## the aqueous cleavage of the Ga-N bond of [Ga(OH)3-NH2]⁻ (a cluster model of GaN in an alkali) by OH⁻, 3 further explicit waters, etchant at 1 mol/L, hydrolysis
ωB97M-V/C-PCM//B3LYP-D4 results
remark: this method missed its lab check; continuum solvation is poor at so high a charge; includes the metal's uptake of water; the metal may hold too few waters
free energy of the pre-reaction complex with respect to the isolated reactants at 25 °C: 16.0 kJ mol⁻¹
Gibbs free energy of activation for Ga–N bond cleavage at 25 °C relative to the separated reactants: 20.2 kJ mol⁻¹
ΔG of the product complex vs. separated reactants (25 °C): 1.8 kJ mol⁻¹